Relaxed structures from a DFT study of these cases:
- a 2-atom Mn cluster on hydroxylated monoclinic HfO2(-111), with 2.3 terminal OH and 2.3 bridging OH per nm²
- a single Mn adatom on hydroxylated monoclinic HfO2(-111), with 2.3 terminal OH and 2.3 bridging OH per nm²
- a 3-atom Mn cluster on hydroxylated monoclinic HfO2(-111), with 2.3 terminal OH and 2.3 bridging OH per nm²
- a 4-atom Mn cluster on hydroxylated monoclinic HfO2(-111), with 2.3 terminal OH and 2.3 bridging OH per nm²
- a 5-atom Mn cluster on hydroxylated monoclinic HfO2(-111), with 2.3 terminal OH and 2.3 bridging OH per nm²
- a 6-atom Mn cluster on hydroxylated monoclinic HfO2(-111), with 2.3 terminal OH and 2.3 bridging OH per nm²

They can include metastable forms and reference structures, such as a clean host or a free molecule. Learned potentials proposed many of the starting structures, and made any amorphous part.

A slab (H12Hf36Mn5O78, net moment 5 μB), relaxed in rev-vdW-DF2 with the first 45 atoms held:
131
Lattice="11.8704 0 0 -4.9449 11.0328 0 0 0 29.8" pbc="T T F"
H 5.752 0.768 2.002
H 0.146 4.445 2.002
H 6.412 8.123 2.002
O 6.536 0.736 2.554
O 0.931 4.414 2.554
O 7.197 8.091 2.554
H 7.313 2.318 2.788
H 1.708 5.995 2.788
H -3.897 9.673 2.788
O 7.826 3.063 3.194
O 2.221 6.74 3.194
O -3.384 10.418 3.194
O 10.59 0.437 3.717
O 4.985 4.115 3.717
O -0.62 7.792 3.717
O 4.18 0.523 3.891
O -1.425 4.201 3.891
O 4.84 7.878 3.891
O 1.743 1.993 4.308
Hf 9.5 2.306 4.263
O 8.008 5.67 4.308
Hf 3.895 5.984 4.263
O 2.403 9.348 4.308
Hf -1.71 9.662 4.263
Hf 6.26 0.164 4.484
O 8.253 0.694 4.527
Hf 3.756 2.563 4.467
Hf 0.655 3.842 4.484
O 2.648 4.372 4.527
Hf -1.849 6.241 4.467
Hf 6.92 7.519 4.484
O -2.957 8.05 4.527
Hf 4.416 9.918 4.467
Hf 0.508 0.409 4.787
Hf 6.773 4.087 4.787
Hf 1.168 7.764 4.787
O 5.818 2.115 5.187
O 0.212 5.793 5.187
O 6.478 9.47 5.187
O -0.556 2.245 5.378
O 5.71 5.923 5.378
O 0.105 9.6 5.378
O 8.502 3.201 5.728
O 2.897 6.879 5.728
O -2.708 10.556 5.728
O 4.377 10.139 6.444
O 3.693 2.783 6.453
O -1.915 6.451 6.453
O 6.615 0.161 6.81
O 1.014 3.835 6.814
O 7.294 7.518 6.824
O 0.205 0.293 6.965
O 6.464 3.972 6.956
O 0.864 7.648 6.965
Hf 5.472 1.983 7.322
Hf -0.123 5.664 7.322
Hf 6.165 9.33 7.312
O 4.213 0.408 7.604
Hf -0.266 2.286 7.572
O -1.392 4.08 7.623
Hf 6.002 5.963 7.565
O 4.88 7.766 7.595
Hf 0.387 9.637 7.607
O 9.623 1.671 7.71
O 4.026 5.345 7.71
O -1.592 9.032 7.718
Hf 8.504 3.49 7.76
Hf 2.905 7.157 7.752
Hf -2.701 10.852 7.773
Hf 8.358 0.108 7.998
Hf 2.756 3.784 8.042
Hf -2.827 7.458 8.063
O 2.473 9.147 8.332
O 1.75 1.813 8.383
O 8.014 5.463 8.381
O 7.213 1.951 8.56
O 1.625 5.626 8.568
O -3.973 9.313 8.601
O 4.518 2.942 8.927
O -1.068 6.613 8.901
O 5.196 10.3 8.893
O -0.296 2.537 9.635
O 5.965 6.276 9.611
O 0.421 9.89 9.627
O 8.811 3.503 9.929
O 3.213 7.189 9.937
O -2.37 10.966 9.93
O 3.079 11.029 10.119
O 2.406 3.677 10.174
O -3.226 7.304 10.173
Hf 1.461 1.675 10.548
Hf 7.723 5.36 10.528
Hf 2.142 9.023 10.459
Hf 7.568 1.954 10.79
Hf 1.995 5.646 10.845
Hf 4.476 3.262 10.936
O 0.02 5.017 10.898
Hf -1.174 6.784 10.949
Hf -3.593 9.358 10.853
Hf 5.13 10.562 10.854
O 0.195 0.114 10.989
O 5.582 1.415 10.97
O 6.484 3.8 10.953
O 0.894 7.48 11.037
O 6.287 8.775 10.968
Hf -1.288 3.439 11.118
Hf 5.013 7.16 11.117
O -1.515 8.826 11.221
Hf -0.664 10.826 11.209
O 9.597 1.558 11.503
O 4.004 5.27 11.525
O 3.921 8.999 11.604
O 9.47 5.226 11.657
O 3.175 1.79 11.756
O 0.359 2.62 12.228
O 6.666 6.327 12.172
O 1.331 10.029 12.158
H 1.916 10.768 12.448
H 7.263 7.011 12.584
H 0.866 3.244 12.781
O 7.314 1.66 12.903
O 1.685 5.817 12.95
O -3.644 8.499 12.863
Mn -1.71 9.129 13.232
Mn 0.371 7.456 13.295
H 8.133 1.66 13.429
Mn 3.036 0.69 13.499
H 2.442 5.629 13.531
H 7.64 8.955 13.492
Mn 5.457 1.66 13.748
Mn 0.168 10.213 14.075

A slab (H12Hf36Mn5O78, net moment 1 μB), relaxed in PBEsol with the first 45 atoms held:
131
Lattice="11.8704 0 0 -4.9449 11.0328 0 0 0 29.8" pbc="T T F"
H 5.752 0.768 2.002
H 0.146 4.445 2.002
H 6.412 8.123 2.002
O 6.536 0.736 2.554
O 0.931 4.414 2.554
O 7.197 8.091 2.554
H 7.313 2.318 2.788
H 1.708 5.995 2.788
H -3.897 9.673 2.788
O 7.826 3.063 3.194
O 2.221 6.74 3.194
O -3.384 10.418 3.194
O 10.59 0.437 3.717
O 4.985 4.115 3.717
O -0.62 7.792 3.717
O 4.18 0.523 3.891
O -1.425 4.201 3.891
O 4.84 7.878 3.891
O 1.743 1.993 4.308
Hf 9.5 2.306 4.263
O 8.008 5.67 4.308
Hf 3.895 5.984 4.263
O 2.403 9.348 4.308
Hf -1.71 9.662 4.263
Hf 6.26 0.164 4.484
O 8.253 0.694 4.527
Hf 3.756 2.563 4.467
Hf 0.655 3.842 4.484
O 2.648 4.372 4.527
Hf -1.849 6.241 4.467
Hf 6.92 7.519 4.484
O -2.957 8.05 4.527
Hf 4.416 9.918 4.467
Hf 0.508 0.409 4.787
Hf 6.773 4.087 4.787
Hf 1.168 7.764 4.787
O 5.818 2.115 5.187
O 0.212 5.793 5.187
O 6.478 9.47 5.187
O -0.556 2.245 5.378
O 5.71 5.923 5.378
O 0.105 9.6 5.378
O 8.502 3.201 5.728
O 2.897 6.879 5.728
O -2.708 10.556 5.728
O 3.688 2.773 6.427
O -1.884 6.458 6.436
O 4.372 10.154 6.431
O 6.612 0.161 6.789
O 1.023 3.841 6.807
O 7.284 7.53 6.802
O 0.2 0.293 6.932
O 6.472 3.987 6.95
O 0.866 7.648 6.951
Hf 5.476 1.99 7.296
Hf -0.093 5.644 7.286
Hf 6.144 9.337 7.285
Hf -0.27 2.292 7.535
O 4.869 7.78 7.533
Hf 0.396 9.643 7.547
O 4.213 0.394 7.569
O -1.385 4.091 7.563
Hf 5.989 5.982 7.597
O 9.634 1.688 7.701
O 4.025 5.37 7.723
O -1.584 9.023 7.718
Hf -2.692 10.852 7.739
Hf 8.505 3.509 7.75
Hf 2.913 7.188 7.752
Hf 8.359 0.133 7.98
Hf 2.79 3.783 8.033
Hf -2.844 7.455 7.98
O 1.725 1.776 8.339
O 8.036 5.49 8.338
O 2.421 9.188 8.321
O 7.241 1.957 8.509
O -3.984 9.321 8.549
O 1.638 5.633 8.567
O 4.495 2.901 8.83
O -1.066 6.58 8.871
O 5.194 10.325 8.86
O -0.285 2.623 9.587
O 6.029 6.393 9.596
O 0.379 9.915 9.589
O 8.854 3.537 9.902
O 3.237 7.31 9.867
O -2.379 10.908 9.912
O 8.03 0.017 10.088
O 2.375 3.599 10.106
O -3.15 7.372 10.075
Hf 1.448 1.699 10.466
Hf 7.704 5.416 10.483
Hf 2.164 9.052 10.464
Hf 7.605 1.983 10.743
Hf 2.033 5.68 10.745
Hf -3.636 9.316 10.7
O 5.62 1.334 10.82
O 6.513 3.788 10.75
Hf -1.102 6.895 10.811
Hf 5.142 10.586 10.817
Hf 4.521 3.18 10.9
O 0.872 7.499 10.863
O 6.263 8.797 10.91
O 0.237 0.11 10.973
O 4.135 5.22 10.992
Hf -1.261 3.495 11.078
O 0.082 5.114 11.088
Hf -0.588 10.791 11.087
Hf 4.945 7.166 11.225
O 9.613 1.604 11.457
O -2.334 5.351 11.538
O -1.605 8.928 11.464
O 3.91 9.113 11.595
O 3.159 1.533 11.713
O 0.393 2.639 12.132
O 6.769 6.38 12.103
O 1.079 9.964 12.14
H 1.001 3.313 12.548
O 2.956 6.632 12.47
H 7.514 7.609 12.618
H 1.561 10.646 12.65
O 7.246 1.962 12.839
O 8.02 8.514 12.76
Mn 3.721 4.772 12.922
H 2.543 7.213 13.13
H -2.952 8.327 13.093
Mn 3.298 2.536 13.349
H 8.049 1.958 13.388
Mn 5.995 5.362 13.538
Mn 5.577 2.806 13.582
Mn 4.472 4.248 14.914

A slab (H12Hf36Mn5O78, net moment 1 μB), relaxed in rev-vdW-DF2 with the first 45 atoms held:
131
Lattice="11.8704 0 0 -4.9449 11.0328 0 0 0 29.8" pbc="T T F"
H 5.752 0.768 2.002
H 0.146 4.445 2.002
H 6.412 8.123 2.002
O 6.536 0.736 2.554
O 0.931 4.414 2.554
O 7.197 8.091 2.554
H 7.313 2.318 2.788
H 1.708 5.995 2.788
H -3.897 9.673 2.788
O 7.826 3.063 3.194
O 2.221 6.74 3.194
O -3.384 10.418 3.194
O 10.59 0.437 3.717
O 4.985 4.115 3.717
O -0.62 7.792 3.717
O 4.18 0.523 3.891
O -1.425 4.201 3.891
O 4.84 7.878 3.891
O 1.743 1.993 4.308
Hf 9.5 2.306 4.263
O 8.008 5.67 4.308
Hf 3.895 5.984 4.263
O 2.403 9.348 4.308
Hf -1.71 9.662 4.263
Hf 6.26 0.164 4.484
O 8.253 0.694 4.527
Hf 3.756 2.563 4.467
Hf 0.655 3.842 4.484
O 2.648 4.372 4.527
Hf -1.849 6.241 4.467
Hf 6.92 7.519 4.484
O -2.957 8.05 4.527
Hf 4.416 9.918 4.467
Hf 0.508 0.409 4.787
Hf 6.773 4.087 4.787
Hf 1.168 7.764 4.787
O 5.818 2.115 5.187
O 0.212 5.793 5.187
O 6.478 9.47 5.187
O -0.556 2.245 5.378
O 5.71 5.923 5.378
O 0.105 9.6 5.378
O 8.502 3.201 5.728
O 2.897 6.879 5.728
O -2.708 10.556 5.728
O 3.684 2.773 6.445
O 4.364 10.147 6.445
O -1.89 6.459 6.452
O 6.617 0.163 6.8
O 1.027 3.84 6.826
O 7.285 7.514 6.816
O 0.197 0.293 6.95
O 6.469 3.983 6.969
O 0.864 7.642 6.972
Hf 5.473 1.992 7.319
Hf -0.099 5.65 7.312
Hf 6.152 9.337 7.309
O 4.211 0.396 7.599
Hf -0.267 2.288 7.561
O -1.387 4.089 7.589
Hf 5.987 5.975 7.626
O 4.871 7.776 7.574
Hf 0.398 9.643 7.567
O 9.632 1.68 7.71
O 4.019 5.36 7.736
O -1.576 9.015 7.73
Hf 8.505 3.494 7.76
Hf 2.911 7.179 7.769
Hf -2.702 10.836 7.766
Hf 8.357 0.122 8.006
Hf -2.848 7.46 8.015
Hf 2.784 3.77 8.066
O 1.731 1.768 8.376
O 8.045 5.477 8.367
O 2.425 9.18 8.351
O 7.23 1.954 8.552
O 1.634 5.625 8.613
O -3.986 9.308 8.562
O 4.509 2.911 8.882
O -1.068 6.571 8.921
O 5.196 10.329 8.893
O -0.287 2.611 9.629
O 0.39 9.934 9.618
O 6.027 6.346 9.65
O 8.854 3.527 9.932
O 3.253 7.303 9.908
O -2.382 10.883 9.957
O 8.025 0.014 10.132
O -3.161 7.355 10.127
O 2.378 3.586 10.163
Hf 1.451 1.67 10.519
Hf 7.737 5.38 10.488
Hf 2.157 9.054 10.509
Hf 7.597 1.975 10.81
Hf 2.033 5.664 10.81
Hf -3.64 9.281 10.844
O 5.612 1.345 10.902
O 6.516 3.797 10.874
Hf -1.106 6.889 10.878
O 0.876 7.491 10.892
O 6.236 8.76 10.905
Hf 5.144 10.579 10.865
O 0.226 0.098 11.031
Hf 4.499 3.169 10.962
Hf -1.26 3.476 11.141
O 4.144 5.212 11.089
Hf -0.599 10.772 11.135
O 0.087 5.101 11.168
Hf 4.912 7.18 11.263
O 9.612 1.596 11.522
O -1.552 8.905 11.499
O -2.346 5.323 11.606
O 3.898 9.112 11.666
O 3.161 1.515 11.775
O 0.395 2.614 12.205
O 6.819 6.402 12.207
O 1.083 9.959 12.205
O 2.937 6.64 12.547
H 7.34 7.246 12.541
H 0.985 3.294 12.631
H 1.571 10.637 12.715
O 7.99 8.611 12.796
O 7.26 1.893 12.922
Mn 3.71 4.759 13.042
H 2.521 7.245 13.184
H -3.057 8.555 13.309
H 8.078 1.853 13.449
Mn 3.255 2.524 13.495
Mn 5.993 5.364 13.719
Mn 5.614 2.776 13.781
Mn 4.433 4.301 15.148

A slab (H12Hf36Mn6O78, net moment 24 μB), relaxed in r2SCAN+rVV10 with the first 45 atoms held:
132
Lattice="11.8704 0 0 -4.9449 11.0328 0 0 0 29.8" pbc="T T F"
H 5.752 0.768 2.002
H 0.146 4.445 2.002
H 6.412 8.123 2.002
O 6.536 0.736 2.554
O 0.931 4.414 2.554
O 7.197 8.091 2.554
H 7.313 2.318 2.788
H 1.708 5.995 2.788
H -3.897 9.673 2.788
O 7.826 3.063 3.194
O 2.221 6.74 3.194
O -3.384 10.418 3.194
O 10.59 0.437 3.717
O 4.985 4.115 3.717
O -0.62 7.792 3.717
O 4.18 0.523 3.891
O -1.425 4.201 3.891
O 4.84 7.878 3.891
O 1.743 1.993 4.308
Hf 9.5 2.306 4.263
O 8.008 5.67 4.308
Hf 3.895 5.984 4.263
O 2.403 9.348 4.308
Hf -1.71 9.662 4.263
Hf 6.26 0.164 4.484
O 8.253 0.694 4.527
Hf 3.756 2.563 4.467
Hf 0.655 3.842 4.484
O 2.648 4.372 4.527
Hf -1.849 6.241 4.467
Hf 6.92 7.519 4.484
O -2.957 8.05 4.527
Hf 4.416 9.918 4.467
Hf 0.508 0.409 4.787
Hf 6.773 4.087 4.787
Hf 1.168 7.764 4.787
O 5.818 2.115 5.187
O 0.212 5.793 5.187
O 6.478 9.47 5.187
O -0.556 2.245 5.378
O 5.71 5.923 5.378
O 0.105 9.6 5.378
O 8.502 3.201 5.728
O 2.897 6.879 5.728
O -2.708 10.556 5.728
O 3.707 2.768 6.427
O -1.908 6.445 6.43
O 4.359 10.138 6.432
O 6.618 0.154 6.802
O 1.012 3.838 6.798
O 7.269 7.495 6.778
O 6.479 3.979 6.939
O 0.858 7.659 6.941
O 0.197 0.302 6.954
Hf 5.487 1.986 7.299
Hf -0.106 5.654 7.284
Hf 6.147 9.332 7.285
Hf 5.986 5.952 7.547
O 4.216 0.408 7.597
Hf -0.253 2.292 7.592
O -1.379 4.086 7.597
O 4.881 7.765 7.601
Hf 0.382 9.645 7.567
O 9.638 1.68 7.725
O 4.014 5.365 7.685
Hf 2.9 7.173 7.74
O -1.586 9.024 7.697
Hf 8.527 3.496 7.751
Hf -2.704 10.864 7.758
Hf 8.359 0.116 7.987
Hf 2.768 3.781 7.997
Hf -2.858 7.47 7.964
O 1.778 1.807 8.342
O 2.437 9.149 8.341
O 8.025 5.475 8.353
O 7.249 1.961 8.542
O 1.606 5.665 8.521
O -4.004 9.289 8.501
O 4.575 2.973 8.827
O -1.091 6.61 8.847
O 5.179 10.302 8.853
O -0.234 2.634 9.64
O 5.971 6.244 9.593
O 0.42 9.961 9.596
O 8.86 3.571 9.948
O 3.219 7.198 9.921
O -2.432 10.764 9.885
O 2.476 3.792 10.051
O -3.2 7.358 10.071
O 3.07 11.011 10.1
Hf 7.753 5.387 10.484
Hf 2.13 9.051 10.473
Hf 1.392 1.668 10.553
Hf 7.664 1.958 10.784
Hf 4.548 3.32 10.827
Hf 1.991 5.65 10.785
Hf -1.118 6.894 10.787
O 6.279 8.741 10.846
Hf -3.609 9.298 10.756
Hf 5.123 10.551 10.805
O 0.186 0.065 10.944
O 6.543 3.816 10.891
O 0.877 7.476 10.88
O 3.388 1.652 10.979
O 0.039 5.084 10.984
O 5.741 1.385 11.088
Hf 5.004 7.183 11.058
Hf -0.671 10.815 11.11
Hf -1.284 3.509 11.17
O 9.666 1.512 11.35
O -1.551 8.836 11.418
O 4.059 5.299 11.547
O -2.372 5.423 11.598
O 3.913 9 11.58
O 6.668 6.365 12.141
O 1.098 9.961 12.136
H 7.165 7.048 12.616
Mn 3.098 1.865 12.863
O 7.516 2.011 12.892
O 2.01 5.815 12.919
O -3.734 9.061 12.91
H 0.924 9.352 12.859
H -2.929 8.564 13.112
Mn 0.836 2.675 13.24
Mn 5.543 1.588 13.274
O -1.058 3.396 13.258
H 8.326 1.936 13.403
Mn 3.355 4.311 13.401
H 1.156 5.902 13.352
Mn -3.026 10.917 13.555
H -1.399 4.124 13.787
Mn 3.132 1.965 15.186

A slab (H12Hf36Mn6O78), relaxed in r2SCAN+rVV10 with the first 45 atoms held:
132
Lattice="11.8704 0 0 -4.9449 11.0328 0 0 0 29.8" pbc="T T F"
H 5.752 0.768 2.002
H 0.146 4.445 2.002
H 6.412 8.123 2.002
O 6.536 0.736 2.554
O 0.931 4.414 2.554
O 7.197 8.091 2.554
H 7.313 2.318 2.788
H 1.708 5.995 2.788
H -3.897 9.673 2.788
O 7.826 3.063 3.194
O 2.221 6.74 3.194
O -3.384 10.418 3.194
O 10.59 0.437 3.717
O 4.985 4.115 3.717
O -0.62 7.792 3.717
O 4.18 0.523 3.891
O -1.425 4.201 3.891
O 4.84 7.878 3.891
O 1.743 1.993 4.308
Hf 9.5 2.306 4.263
O 8.008 5.67 4.308
Hf 3.895 5.984 4.263
O 2.403 9.348 4.308
Hf -1.71 9.662 4.263
Hf 6.26 0.164 4.484
O 8.253 0.694 4.527
Hf 3.756 2.563 4.467
Hf 0.655 3.842 4.484
O 2.648 4.372 4.527
Hf -1.849 6.241 4.467
Hf 6.92 7.519 4.484
O -2.957 8.05 4.527
Hf 4.416 9.918 4.467
Hf 0.508 0.409 4.787
Hf 6.773 4.087 4.787
Hf 1.168 7.764 4.787
O 5.818 2.115 5.187
O 0.212 5.793 5.187
O 6.478 9.47 5.187
O -0.556 2.245 5.378
O 5.71 5.923 5.378
O 0.105 9.6 5.378
O 8.502 3.201 5.728
O 2.897 6.879 5.728
O -2.708 10.556 5.728
O 3.69 2.763 6.438
O -1.906 6.451 6.436
O 4.374 10.127 6.431
O 6.606 0.149 6.787
O 1.011 3.841 6.803
O 7.283 7.513 6.809
O 0.21 0.295 6.941
O 6.463 3.977 6.945
O 0.863 7.648 6.947
Hf 5.482 1.982 7.299
Hf -0.123 5.668 7.314
Hf 6.158 9.326 7.294
Hf -0.272 2.285 7.534
O -1.388 4.087 7.603
Hf 5.991 5.964 7.598
O 4.891 7.767 7.597
Hf 0.394 9.625 7.558
O 4.223 0.408 7.65
O 9.628 1.678 7.681
Hf 8.502 3.498 7.738
O 4.014 5.355 7.68
Hf 2.919 7.174 7.741
O -1.595 9.038 7.69
Hf -2.697 10.844 7.743
Hf 8.363 0.113 7.969
Hf 2.758 3.798 8.002
Hf -2.835 7.454 8.014
O 1.768 1.797 8.344
O 8.026 5.473 8.346
O 2.466 9.152 8.313
O 7.229 1.949 8.494
O 1.64 5.645 8.549
O -3.982 9.311 8.553
O 4.531 2.997 8.856
O -1.078 6.643 8.861
O 5.222 10.336 8.858
O -0.265 2.557 9.567
O 5.952 6.198 9.632
O 0.427 9.819 9.576
O 8.781 3.509 9.885
O 3.251 7.247 9.899
O -2.447 10.926 9.928
O 2.4 3.649 10.117
O -3.222 7.314 10.123
O 3.087 11.014 10.059
Hf 1.46 1.706 10.467
Hf 7.678 5.34 10.487
Hf 2.142 9.017 10.46
O 5.573 1.377 10.712
Hf 7.588 1.928 10.764
Hf 4.488 3.186 10.842
O -0.002 5.04 10.791
Hf 2.007 5.673 10.778
Hf -3.651 9.295 10.781
Hf 5.154 10.62 10.812
Hf -1.188 6.811 10.897
O 6.252 8.782 10.933
O 0.239 0.129 11.04
Hf -1.308 3.482 11.005
O 6.504 3.725 11.024
O 0.854 7.447 10.978
Hf -0.639 10.851 11.001
Hf 4.937 7.2 11.217
O -1.537 8.905 11.219
O 9.671 1.578 11.358
O 4.049 5.147 11.395
O 3.214 1.669 11.638
O 9.471 5.244 11.56
O 3.907 9.172 11.679
O 1.253 10.162 12.038
O 6.728 6.325 12.096
O 0.343 2.683 12.163
H 1.786 10.992 12.28
O 7.406 1.37 12.714
H 0.091 1.965 12.757
O -3.497 8.931 12.829
O 1.647 5.216 12.863
H 1.159 4.38 12.963
H 6.65 5.916 12.964
H 6.68 1.689 13.273
Mn 0.809 7.159 13.327
H 7.619 8.62 13.337
Mn -1.462 8.843 13.288
Mn 3.649 5.667 13.417
Mn 3.259 8.264 13.471
Mn 3.934 0.918 13.649
Mn 0.757 9.856 14.111

A slab (H12Hf36Mn6O78, net moment 2 μB), relaxed in r2SCAN+rVV10 with the first 45 atoms held:
132
Lattice="11.8704 0 0 -4.9449 11.0328 0 0 0 29.8" pbc="T T F"
H 5.752 0.768 2.002
H 0.146 4.445 2.002
H 6.412 8.123 2.002
O 6.536 0.736 2.554
O 0.931 4.414 2.554
O 7.197 8.091 2.554
H 7.313 2.318 2.788
H 1.708 5.995 2.788
H -3.897 9.673 2.788
O 7.826 3.063 3.194
O 2.221 6.74 3.194
O -3.384 10.418 3.194
O 10.59 0.437 3.717
O 4.985 4.115 3.717
O -0.62 7.792 3.717
O 4.18 0.523 3.891
O -1.425 4.201 3.891
O 4.84 7.878 3.891
O 1.743 1.993 4.308
Hf 9.5 2.306 4.263
O 8.008 5.67 4.308
Hf 3.895 5.984 4.263
O 2.403 9.348 4.308
Hf -1.71 9.662 4.263
Hf 6.26 0.164 4.484
O 8.253 0.694 4.527
Hf 3.756 2.563 4.467
Hf 0.655 3.842 4.484
O 2.648 4.372 4.527
Hf -1.849 6.241 4.467
Hf 6.92 7.519 4.484
O -2.957 8.05 4.527
Hf 4.416 9.918 4.467
Hf 0.508 0.409 4.787
Hf 6.773 4.087 4.787
Hf 1.168 7.764 4.787
O 5.818 2.115 5.187
O 0.212 5.793 5.187
O 6.478 9.47 5.187
O -0.556 2.245 5.378
O 5.71 5.923 5.378
O 0.105 9.6 5.378
O 8.502 3.201 5.728
O 2.897 6.879 5.728
O -2.708 10.556 5.728
O 3.708 2.79 6.437
O -1.894 6.483 6.437
O 4.365 10.136 6.426
O 6.623 0.165 6.788
O 1.016 3.833 6.789
O 7.285 7.508 6.811
O 0.208 0.303 6.944
O 0.856 7.653 6.947
O 6.475 3.981 6.952
Hf 5.497 1.984 7.29
Hf -0.118 5.665 7.31
Hf 6.145 9.332 7.304
Hf -0.264 2.292 7.539
Hf 0.389 9.648 7.529
O 4.216 0.415 7.554
O -1.391 4.093 7.559
Hf 5.998 5.968 7.591
O 4.879 7.756 7.585
O 9.634 1.686 7.708
Hf 8.512 3.499 7.743
O 4.027 5.34 7.7
Hf 2.909 7.149 7.747
O -1.572 9.038 7.718
Hf -2.697 10.858 7.742
Hf 8.38 0.123 7.987
Hf 2.752 3.798 8.001
Hf -2.837 7.468 8.006
O 1.769 1.806 8.341
O 8.068 5.479 8.341
O 2.431 9.155 8.305
O 7.222 1.968 8.533
O 1.619 5.62 8.526
O -3.964 9.314 8.53
O 5.176 10.286 8.839
O 4.536 2.923 8.882
O -1.091 6.613 8.893
O -0.253 2.665 9.56
O 6.027 6.232 9.611
O 0.426 10.025 9.568
O 8.822 3.528 9.911
O 3.221 7.18 9.87
O -2.339 10.908 9.895
O 8.031 0.044 10.087
O 2.44 3.684 10.109
O -3.195 7.356 10.148
Hf 2.163 9.027 10.383
Hf 1.496 1.724 10.472
Hf 7.748 5.364 10.459
O 0.247 0.154 10.747
Hf 7.618 1.971 10.803
Hf 4.487 3.197 10.834
O 0.841 7.509 10.834
Hf -3.594 9.355 10.767
O 0.03 5.116 10.938
Hf 2.021 5.662 10.863
Hf -1.157 6.895 10.89
Hf 5.191 10.632 10.852
O 5.662 1.388 11.029
O 6.508 3.777 10.964
O 6.344 8.767 10.961
Hf -1.229 3.52 11.057
Hf 4.946 7.22 11.141
Hf -0.602 10.831 11.055
O 4.093 5.166 11.436
O -1.561 8.946 11.405
O 3.931 9.074 11.354
O 9.675 1.609 11.452
O 3.26 1.648 11.569
O -2.359 5.31 11.57
O 0.415 2.643 12.097
O 6.678 6.156 12.21
O 1.064 9.876 12.151
H 1.018 3.289 12.537
H 6.3 5.299 12.478
H 1.73 10.357 12.717
O 7.68 1.91 12.926
O 1.918 4.775 12.873
O -3.707 9.685 12.856
Mn 1.195 7.865 13.079
H 1.13 5.099 13.338
H 6.856 1.951 13.421
Mn 3.438 6.143 13.418
H -2.969 9.322 13.358
Mn 9.179 0.614 13.47
Mn 3.874 8.847 13.471
Mn 6.326 9.713 13.766
Mn 5.915 7.133 14.016

A slab (H12Hf36Mn6O78), relaxed in r2SCAN+rVV10 with the first 45 atoms held:
132
Lattice="11.8704 0 0 -4.9449 11.0328 0 0 0 29.8" pbc="T T F"
H 5.752 0.768 2.002
H 0.146 4.445 2.002
H 6.412 8.123 2.002
O 6.536 0.736 2.554
O 0.931 4.414 2.554
O 7.197 8.091 2.554
H 7.313 2.318 2.788
H 1.708 5.995 2.788
H -3.897 9.673 2.788
O 7.826 3.063 3.194
O 2.221 6.74 3.194
O -3.384 10.418 3.194
O 10.59 0.437 3.717
O 4.985 4.115 3.717
O -0.62 7.792 3.717
O 4.18 0.523 3.891
O -1.425 4.201 3.891
O 4.84 7.878 3.891
O 1.743 1.993 4.308
Hf 9.5 2.306 4.263
O 8.008 5.67 4.308
Hf 3.895 5.984 4.263
O 2.403 9.348 4.308
Hf -1.71 9.662 4.263
Hf 6.26 0.164 4.484
O 8.253 0.694 4.527
Hf 3.756 2.563 4.467
Hf 0.655 3.842 4.484
O 2.648 4.372 4.527
Hf -1.849 6.241 4.467
Hf 6.92 7.519 4.484
O -2.957 8.05 4.527
Hf 4.416 9.918 4.467
Hf 0.508 0.409 4.787
Hf 6.773 4.087 4.787
Hf 1.168 7.764 4.787
O 5.818 2.115 5.187
O 0.212 5.793 5.187
O 6.478 9.47 5.187
O -0.556 2.245 5.378
O 5.71 5.923 5.378
O 0.105 9.6 5.378
O 8.502 3.201 5.728
O 2.897 6.879 5.728
O -2.708 10.556 5.728
O 3.712 2.794 6.429
O -1.909 6.46 6.432
O 4.369 10.138 6.433
O 6.623 0.153 6.783
O 1.007 3.835 6.805
O 7.287 7.511 6.797
O 6.468 3.978 6.943
O 0.864 7.662 6.944
O 0.205 0.299 6.95
Hf 5.493 1.979 7.285
Hf -0.135 5.668 7.317
Hf 6.166 9.332 7.291
Hf 5.995 5.97 7.533
Hf 0.392 9.644 7.547
O 4.218 0.415 7.559
Hf -0.267 2.286 7.585
O -1.391 4.076 7.588
O 4.879 7.769 7.557
O 9.628 1.664 7.7
O 4.031 5.36 7.708
Hf 2.91 7.18 7.74
O -1.573 9.04 7.72
Hf -2.699 10.857 7.746
Hf 8.521 3.482 7.753
Hf 8.364 0.111 7.981
Hf 2.75 3.8 7.979
Hf -2.825 7.471 8.018
O 1.795 1.806 8.328
O 8.018 5.468 8.348
O 2.433 9.158 8.342
O 7.224 1.945 8.52
O 1.637 5.65 8.514
O -3.981 9.321 8.532
O 4.53 2.945 8.851
O -1.11 6.593 8.862
O 5.188 10.277 8.868
O -0.257 2.546 9.605
O 6.002 6.337 9.576
O 0.426 10.034 9.568
O 8.841 3.481 9.914
O 3.262 7.225 9.906
O -2.37 10.895 9.912
O 8.042 0.011 10.093
O 2.432 3.7 10.085
O -3.176 7.402 10.123
Hf 7.711 5.355 10.435
Hf 1.478 1.694 10.473
Hf 2.159 9.067 10.471
Hf 7.637 1.964 10.776
Hf 4.485 3.232 10.797
Hf 2.014 5.676 10.756
O 0.897 7.526 10.759
Hf -3.59 9.339 10.808
Hf 5.167 10.559 10.821
O 0.24 0.103 10.894
O 5.657 1.442 10.929
O 6.492 3.796 10.864
O 0.067 5.131 10.922
Hf -1.098 6.966 10.919
O 6.317 8.76 11.006
Hf 5.013 7.158 11.085
Hf -0.575 10.891 11.053
Hf -1.235 3.556 11.154
O 4.065 5.228 11.401
O -2.382 5.335 11.405
O -1.498 9.002 11.445
O 9.653 1.464 11.498
O 3.283 1.676 11.551
O 3.921 9.019 11.572
O 0.537 2.661 12.052
O 6.667 6.269 12.115
O 1.093 10.017 12.109
H 1.624 10.577 12.69
O 1.994 6.069 12.829
H 7.239 6.715 12.767
O 7.527 1.829 12.887
O -3.509 9.37 12.893
H 0.479 2.416 12.988
H 6.741 2.157 13.334
H 2.719 5.647 13.301
Mn -2.224 5.6 13.389
Mn 9.381 2.504 13.472
H 7.59 9.487 13.453
Mn -1.852 8.272 13.564
Mn 0.203 6.349 13.763
Mn -0.819 3.958 14.876
Mn -1.804 6.465 15.607
